NiO₄W [P2/c] was studied in DFT (r2SCAN) (remark: doubtful), where its mh* (harmonic average over directions) equals 1.641 m_e. Within DFT-PBE, InAlO3 [R-3c] (on the lattice of YAlO3) (remark: without LO-TO splitting) is found to have a maximum zone-center phonon frequency (no LO-TO splitting) of 667 cm-1.